* amorphous oxide with a metal composition of In:Ga:Zn = 1:4:1, O atom (bonded to 2 Ga and 1 Zn; 2.56 Å from the defect) at interstitial H (charge -1; as H on metal; nearest metals Ga at 1.7 Å, Zn at 1.8 Å, Ga at 2.8 Å, Ga at 3.0 Å and Ga at 3.1 Å): r²SCAN (remark: such values missed their lab check; a learned potential made the glass; usually not the lowest form at this charge; the sign means little, as η is near 1) quadrupole coupling C_Q of ¹⁷O 5.15 MHz, field-gradient asymmetry η 0.91
* amorphous oxide with a metal composition of In:Ga:Zn = 3:1:1, O atom (bonded to 3 In; 3.61 Å from the defect) at an O vacancy holding one H (charge -1; as H on metal; the missing O was bonded to 3 In and 1 Zn; nearest metals In at 2.0 Å, Zn at 2.2 Å, In at 2.3 Å, In at 2.3 Å and Ga at 3.0 Å): HSE06 on r2SCAN geometries (remark: such values missed their lab check; a learned potential made the glass; it may ionize in a larger cell; metals trap two of the electrons, and in HSE06 such forms are almost never as stable as charge +1; includes a lasting rearrangement of the glass) quadrupole coupling C_Q of ¹⁷O 3.55 MHz
* amorphous oxide with a metal composition of In:Ga:Zn = 3:2:1, O atom (bonded to 2 In and 1 Ga at 1.89 to 2.16 Å), quenched sample no. 8, free of defects: r2SCAN with semicore states (remark: such values missed their lab check; a learned potential made the glass) quadrupole coupling C_Q of ¹⁷O 3.82 MHz
* amorphous In-Ga oxide (In:Ga = 2:1), O atom (bonded to 3 In and 1 Ga; 3.95 Å from the defect) at interstitial H (charge -1; as a hydroxyl; nearest metals Ga at 2.5 Å, In at 2.6 Å, In at 2.7 Å, Ga at 2.8 Å and In at 3.5 Å): LAK on r2SCAN geometries (remark: such values missed their lab check; a learned potential made the glass; it may ionize in a larger cell; metals trap two of the electrons, and in HSE06 such forms are almost never as stable as charge +1) quadrupole coupling C_Q of ¹⁷O 2.08 MHz
* a-GaZnO (Ga:Zn = 1:2), O atom (bonded to 1 Ga and 2 Zn at 1.79 to 1.96 Å) (the higher in coupling of 2 such), quenched sample no. 6, free of defects: r2SCAN with semicore states (remark: such values missed their lab check; a learned potential made the glass) quadrupole coupling C_Q of ¹⁷O 5.01 MHz
* amorphous Ga2O3, O atom (bonded to 3 Ga; 2.31 Å from the defect) at an O vacancy (charge +2; the missing O was bonded to 3 Ga; nearest metals Ga at 2.3 Å, Ga at 2.3 Å, Ga at 2.5 Å, Ga at 3.1 Å and Ga at 3.1 Å): HSE06 on r2SCAN geometries (remark: such values missed their lab check; a learned potential made the glass) quadrupole coupling C_Q of ¹⁷O 7.03 MHz
* amorphous phase of InGaZnO₄ (3 K/ps quench), O atom (bonded to 1 In, 1 Ga and 1 Zn; 3.56 Å from the defect) at an O vacancy with one H 2.1 Å away (charge -1; as H on metal; the missing O was bonded to 2 In, 1 Ga and 1 Zn; the metals nearest to the vacant site are In at 1.3 Å, In at 2.1 Å, Ga at 2.3 Å, Zn at 2.7 Å and Ga at 3.4 Å): LAK on r2SCAN geometries (remark: such values missed their lab check; a learned potential made the glass; metals trap two of the electrons, and in HSE06 such forms are almost never as stable as charge +1) quadrupole coupling C_Q of ¹⁷O 4.76 MHz
* amorphous oxide with a metal composition of In:Ga:Zn = 1:1:2, O atom (bonded to 2 Ga and 1 Zn; 2.65 Å from the defect) at an O vacancy with one H 3.1 Å away (charge -1; as H on metal; the missing O was bonded to 2 Ga and 1 Zn; the metals nearest to the vacant site are In at 1.8 Å, Zn at 2.1 Å, Ga at 2.7 Å, In at 3.0 Å and Ga at 3.1 Å): r²SCAN (remark: such values missed their lab check; a learned potential made the glass; it may ionize in a larger cell; metals trap two of the electrons, and in HSE06 such forms are almost never as stable as charge +1) quadrupole coupling C_Q of ¹⁷O -3.70 MHz, field-gradient asymmetry η 0.48
* a-GaZnO (Ga:Zn = 1:5), O atom (bonded to 2 Ga and 2 Zn at 1.84 to 2.48 Å), quenched sample no. 3, free of defects: r2SCAN with semicore states (remark: such values missed their lab check; a learned potential made the glass; the sign means little, as η is near 1) quadrupole coupling C_Q of ¹⁷O 4.01 MHz
* a-GaZnO (Ga:Zn = 1:1), O atom (bonded to 1 Ga and 2 Zn at 1.86 to 2.04 Å), quenched sample no. 6, free of defects: r2SCAN with semicore states (remark: such values missed their lab check; a learned potential made the glass; the sign means little, as η is near 1) quadrupole coupling C_Q of ¹⁷O -3.59 MHz
* a-GaZnO (Ga:Zn = 2:1), O atom (bonded to 2 Ga and 1 Zn at 1.83 to 1.97 Å) (the lower in coupling of 2 such), quenched sample no. 4, free of defects: LAK on r2SCAN geometries (remark: such values missed their lab check; a learned potential made the glass) quadrupole coupling C_Q of ¹⁷O 4.34 MHz
* a-GaZnO (Ga:Zn = 5:1), O atom (bonded to 2 Ga and 1 Zn; 3.74 Å from the defect) at an O vacancy (charge +2; the missing O was bonded to 3 Ga; nearest metals Ga at 1.8 Å, Ga at 2.4 Å, Ga at 2.6 Å, Ga at 2.9 Å and Ga at 3.3 Å): LAK on r2SCAN geometries (remark: such values missed their lab check; a learned potential made the glass; includes a lasting rearrangement of the glass) quadrupole coupling C_Q of ¹⁷O 5.08 MHz
* amorphous oxide with a metal composition of In:Ga:Zn = 1:3:2, O atom (bonded to 1 Ga and 3 Zn; 2.64 Å from the defect) at interstitial H (charge -1; as a hydroxyl; nearest metals Zn at 2.4 Å, Zn at 2.4 Å, Zn at 2.4 Å, Ga at 2.6 Å and In at 2.7 Å): HSE06 on r2SCAN geometries (remark: such values missed their lab check; a learned potential made the glass; metals trap two of the electrons, and in HSE06 such forms are almost never as stable as charge +1; includes a lasting rearrangement of the glass) quadrupole coupling C_Q of ¹⁷O -1.35 MHz
* a-InGaO (In:Ga = 1:2), O atom (bonded to 1 In and 2 Ga; 3.14 Å from the defect) at an O vacancy with one H 3.4 Å away (charge +1; as H on metal; the missing O was bonded to 1 In and 3 Ga; the metals nearest to the vacant site are Ga at 1.8 Å, Ga at 2.0 Å, Ga at 2.2 Å, In at 2.7 Å and Ga at 3.3 Å): r²SCAN (remark: such values missed their lab check; a learned potential made the glass) quadrupole coupling C_Q of ¹⁷O 5.44 MHz, field-gradient asymmetry η 0.20
* amorphous In₂O₃ (a-In₂O₃), O atom (bonded to 4 In; 3.22 Å from the defect) at an O vacancy (charge +2; the missing O was bonded to 4 In; nearest metals In at 2.5 Å, In at 2.5 Å, In at 2.5 Å, In at 2.7 Å and In at 3.5 Å): HSE06 on r2SCAN geometries (remark: such values missed their lab check; a learned potential made the glass) quadrupole coupling C_Q of ¹⁷O 2.21 MHz
* amorphous oxide with a metal composition of In:Ga:Zn = 1:3:6, O atom (bonded to 1 Ga and 2 Zn; 2.98 Å from the defect) at an O vacancy (charge 0; the missing O was bonded to 1 Ga and 3 Zn; nearest metals Zn at 1.4 Å, Ga at 1.6 Å, Zn at 2.4 Å, Zn at 2.6 Å and Zn at 3.3 Å): LAK on r2SCAN geometries (remark: such values missed their lab check; a learned potential made the glass; includes a lasting rearrangement of the glass) quadrupole coupling C_Q of ¹⁷O 4.60 MHz